{"compound": "Ga2STe2", "space_group": "Cc", "method": "DFT (r2SCAN)", "formation energy from the elements [eV atom⁻¹]": -0.53}
{"compound": "Zn6AgZr2", "space_group": "P6/mmm", "method": "rev-vdW-DF2", "remark": "doubtful: it includes the strain energy of another functional's geometry", "formation energy from the elements [eV atom⁻¹]": -0.20}
{"compound": "Ba3CoO6", "space_group": "C2/m", "method": "hybrid DFT (HSE06)", "formation energy from the elements [eV atom⁻¹]": -1.74}
{"compound": "Mo2C", "space_group": "P-3m1", "experiment": "Mo2C (phase not stated): formation enthalpy = -10.9 kcal/mol (298 K)", "method": "hybrid DFT (HSE06)", "remark": "doubtful: it includes the strain energy of another functional's geometry", "formation energy from the elements [eV atom⁻¹]": -0.08}
{"compound": "PbPdBaSi2", "space_group": "I4mm", "method": "DFT-PBEsol", "formation energy from the elements [eV atom⁻¹]": -0.46}
{"compound": "GaAgSr2", "space_group": "Fm-3m", "method": "hybrid DFT (HSE06)", "remark": "doubtful: it includes the strain energy of another functional's geometry", "formation energy from the elements [eV atom⁻¹]": -0.25}
{"compound": "AlBa2", "space_group": "I4/mmm", "method": "DFT (LDA)", "remark": "doubtful: it relaxed to a cell whose proportions differ from the given one's by over 8%", "formation energy from the elements [eV atom⁻¹]": -0.18}
{"compound": "MgHg2Sn2Se5", "space_group": "R3m", "method": "PET-OMat-S (machine-learned potential)", "formation energy from the elements [eV atom⁻¹]": -0.42}
{"compound": "Te4SbAs3I4", "space_group": "Cm", "method": "HSE06+D3(BJ)", "formation energy from the elements [eV atom⁻¹]": -0.29}
{"compound": "MgLi2Cl2Br2", "space_group": "Cmmm", "method": "hybrid DFT (HSE06)", "formation energy from the elements [eV atom⁻¹]": -1.83}
{"compound": "Al3NiPtCoZr3", "space_group": "P-6", "method": "DFT-PBEsol", "formation energy from the elements [eV atom⁻¹]": -0.79}
{"compound": "Cd3Sn2SSe4", "space_group": "R3m", "method": "DFT-PBEsol", "formation energy from the elements [eV atom⁻¹]": -0.48}